Calculated properties

Q: What does rev-vdW-DF2 give for Cr on W's site beside an adatom of H in free-standing monolayer 2H-WSe2 (remark: the same atoms are lower as another defect; such values missed their lab check)?
A: The E(1-/2-) - E_VBM is 2.37 eV, the E_CBM - E(1-/2-) is -0.77 eV and the (-1/-2) charge transition level relative to the vacuum level is -2.94 eV.

Task: estimate the rev-vdW-DF2 result for free-standing InSe monolayer with Ge at the Se site (remark: such values missed their lab check).
Answer: E(0/1-) - E_VBM 1.36 eV, E_CBM - E(0/1-) 0.10 eV, (0/-1) charge transition level relative to the vacuum level -4.79 eV, E(1-/2-) - E_VBM 1.95 eV, E_CBM - E(1-/2-) -0.49 eV and (-1/-2) charge transition level relative to the vacuum level -4.21 eV

Task: estimate the DD-r²SCAN result for C on Si's site next to interstitial H in 4H-SiC (P63mc) (in its lowest form at each charge) (remark: its two charges lie on unlike sites or axes; not checked against measurements).
Answer: E(0/1-) - E_VBM 2.78 eV, pressure coefficient of the energy separation from the VBM up to the (0/-1) level 11 meV/GPa and pressure dependence of the (0/-1) level depth below E_C, d(E_C − E_T)/dP -8 meV/GPa

Task: estimate the dielectric-dependent range-separated hybrid r²SCAN result for S atom adsorbed on the surface of a freestanding 1T-ZrS2 monolayer (remark: one charge is never the lowest in HSE06 (negative U); such values missed their lab check).
Answer: E(2+/1+) - E_VBM 0.79 eV, E_CBM - E(2+/1+) 2.06 eV, (+2/+1) charge transition level relative to the vacuum level -6.71 eV, E(1+/0) - E_VBM 0.54 eV, E_CBM - E(1+/0) 2.32 eV and (+1/0) charge transition level relative to the vacuum level -6.97 eV

Task: estimate the rev-vdW-DF2 result for a single Se atom adsorbed on a suspended 2H-MoS2 monolayer (remark: such values missed their lab check).
Answer: E(1+/0) - E_VBM -0.28 eV, E_CBM - E(1+/0) 2.01 eV and (+1/0) charge transition level relative to the vacuum level -6.44 eV

Task: estimate the DD-RSH-CAM result for Si replacing O in monoclinic ZrO2 (Wyckoff position 4e, coordinated by 3 Zr and 1 O at an average distance of 2.21 Å) (remark: a charge may not be stable).
Answer: E(2-/3-) - E_VBM 5.74 eV, E_CBM - E(2-/3-) 0.55 eV, E(3-/4-) - E_VBM 5.88 eV and E_CBM - E(3-/4-) 0.40 eV

Task: estimate the r²SCAN with HSE06 band edges result for P replacing N in BN (F-43m) (remark: the host's gap may be too narrow).
Answer: E(1+/0) - E_VBM 0.72 eV and E_CBM - E(1+/0) 5.07 eV

Task: estimate the HISS result for Rh replacing Si in β-Si3N4 (total spin moment of 3 μB in the -2 charge state and 2 μB in the -3 charge state, with a metastable structure in the -3 charge state) (remark: one charge is never the lowest (negative U); this method missed its lab check).
Answer: E(2-/3-) - E_VBM 5.59 eV and E_CBM - E(2-/3-) 1.04 eV

Task: estimate the DD-r²SCAN result for an O vacancy in InGaZnO4 (P2/m) (cation-ordered phase, lowest-total-energy configuration at each defect charge) (remark: its two charges lie on unlike sites or axes; not checked against measurements).
Answer: E(2+/0) - E_VBM 3.07 eV, pressure coefficient of the energy separation from the VBM up to the (+2/0) level -37 meV/GPa and pressure dependence of the (+2/0) level depth below E_C, d(E_C − E_T)/dP 60 meV/GPa

Task: estimate the HSE06 hybrid DFT result for Ni on Ga's site in wurtzite GaN (P63mc) (net spin 3 μB at charge 0 and 2 μB at charge -1).
Answer: E(0/1-) - E_VBM 1.66 eV and E_CBM - E(0/1-) 1.55 eV

Task: estimate the r²SCAN+rVV10 + spin-orbit coupling result for P on Se's site in free-standing monolayer 1T-ZrSe2 (remark: depends on the cell's size; one charge is never the lowest in HSE06 (negative U); such values missed their lab check).
Answer: E(1+/0) - E_VBM -0.46 eV, E_CBM - E(1+/0) 1.15 eV and (+1/0) charge transition level relative to the vacuum level -6.29 eV

Task: estimate the HISS result for N in an interstitial position in monoclinic HfO2 (P2_1/c) (total magnetization (μB): 0 for q = -1, 1 for q = -2) (remark: one charge is never the lowest (negative U); this method missed its lab check).
Answer: E(1-/2-) - E_VBM 5.10 eV and E_CBM - E(1-/2-) 1.48 eV

Task: estimate the HSE06 hybrid DFT result for N on As's site in free-standing monolayer arsenene (buckled honeycomb) (remark: such values missed their lab check).
Answer: E(1+/0) - E_VBM -0.34 eV, E_CBM - E(1+/0) 2.62 eV and (+1/0) charge transition level relative to the vacuum level -6.20 eV

Q: What does r2SCAN meta-GGA give for an Al vacancy adjacent to O replacing N in wurtzite AlN (P6_3mc) (minimum-energy configuration at every charge state) (remark: the spin is unsure; not checked against measurements)?
A: The E(0/1-) - E_VBM is 1.51 eV, the pressure coefficient of the energy separation from the VBM up to the (0/-1) level is 3 meV/GPa and the pressure dependence of the (0/-1) level depth below E_C, d(E_C − E_T)/dP is 39 meV/GPa.

Task: estimate the r²SCAN+rVV10 + spin-orbit coupling result for substitutional OH on the Se site in freestanding single-layer 1T-PtSe2 (remark: such values missed their lab check).
Answer: E(1+/0) - E_VBM 0.56 eV, E_CBM - E(1+/0) 0.83 eV, (+1/0) charge transition level relative to the vacuum level -5.19 eV, E(0/1-) - E_VBM 1.23 eV, E_CBM - E(0/1-) 0.17 eV and (0/-1) charge transition level relative to the vacuum level -4.52 eV

Task: estimate the DD-RSH-CAM + a hydrogenic model with r²SCAN's band mass result for Si replacing In in InAl7N8 (Cm) (ordered phase of the alloy) (remark: this method missed its lab check).
Answer: E(1+/0) - E_VBM 5.17 eV and E_CBM - E(1+/0) 0.05 eV

Task: estimate the r²SCAN+rVV10 result for free-standing MoSi2N4 monolayer with Mo at the Si site (remark: such values missed their lab check).
Answer: E(1+/0) - E_VBM -0.05 eV, E_CBM - E(1+/0) 1.96 eV, (+1/0) charge transition level relative to the vacuum level -5.53 eV, E(0/1-) - E_VBM 1.98 eV, E_CBM - E(0/1-) -0.08 eV and (0/-1) charge transition level relative to the vacuum level -3.49 eV

Q: What does HSE06 hybrid DFT give for C in an interstitial position in α-quartz SiO2 (remark: a lower state may be missing; the carriers may be the host's own; a charge may not be stable; the host's gap may be too narrow; this method missed its lab check)?
A: The E(4+/2+) - E_VBM is 0.58 eV and the E_CBM - E(4+/2+) is 7.24 eV.

Task: estimate the HSE06 hybrid DFT result for Ge on Al's site in α-Al2O3 (R-3c) (remark: the host's gap may be too narrow; this method missed its lab check).
Answer: E(1+/1-) - E_VBM 5.60 eV, E_CBM - E(1+/1-) 2.51 eV, E(1-/3-) - E_VBM 7.75 eV and E_CBM - E(1-/3-) 0.36 eV

Q: What does HSE06 hybrid DFT give for free-standing SnO monolayer with C at the O site (remark: such values missed their lab check)?
A: The E(2+/1+) - E_VBM is 0.70 eV, the E_CBM - E(2+/1+) is 3.29 eV, the (+2/+1) charge transition level relative to the vacuum level is -5.40 eV, the E(1+/0) - E_VBM is 1.40 eV, the E_CBM - E(1+/0) is 2.59 eV and the (+1/0) charge transition level relative to the vacuum level is -4.70 eV.

Q: What does DD-r²SCAN give for Bi replacing La in A-type La2O3 (minimum-energy configuration at every charge state) (remark: not checked against measurements)?
A: The E(2+/0) - E_VBM is 1.78 eV, the pressure coefficient of the energy separation from the VBM up to the (+2/0) level is -12 meV/GPa and the pressure dependence of the (+2/0) level depth below E_C, d(E_C − E_T)/dP is 15 meV/GPa.

Q: What does DD-RSH-CAM give for Ni on Al's site in YAl3N4 (Cm) (an ordered alloy, on the 2a site with 4 N neighbours at a mean 1.96 Å) (remark: less sure for a partly filled d or f shell; this method missed its lab check)?
A: The E(4+/1-) - E_VBM is 1.08 eV and the E_CBM - E(4+/1-) is 3.19 eV.

Task: estimate the DD-RSH-CAM result for C in an interstitial position in In4AsP3 (P-43m) (ordered phase of the alloy) (remark: a charge may not be stable; a lower state may be missing; this method missed its lab check).
Answer: E(2+/1+) - E_VBM 0.29 eV and E_CBM - E(2+/1+) 0.88 eV

Q: What does dielectric-dependent range-separated hybrid r²SCAN give for Ga-site vacancy in a freestanding two-dimensional GaTe monolayer (remark: such values missed their lab check)?
A: The E(1+/0) - E_VBM is 0.33 eV, the E_CBM - E(1+/0) is 2.50 eV, the (+1/0) charge transition level relative to the vacuum level is -5.76 eV, the E(0/1-) - E_VBM is 1.06 eV, the E_CBM - E(0/1-) is 1.77 eV and the (0/-1) charge transition level relative to the vacuum level is -5.02 eV.